Computed values

Formula & Symmetry & Case & Theory & Lowest optical phonon at the zone centre (negative if imaginary) [cm⁻¹] \\
\hline
trigonal AlBaSiH & #156 & (0001) in-plane biaxial strain of -1.6% & PET-MAD-S 1.6 (machine-learned potential) & 140.5 \\